Calculated properties

HfZrO4 (Pc), W on Hf's site next to Y on Hf's site, an ordered alloy by HSE06 (remark: some electrons of W_Hf–Y_Hf(-4) may be the host's own) => transition level above valence band (-2/-4) 5.09 eV, transition level below conduction band (-2/-4) 0.50 eV
α-Al2O3 (R-3c), N on O's site next to interstitial Cu by HSE06 (remark: N_O–Cu_i(+5) may not be converged) => net spin moment (charge +5) 1 μB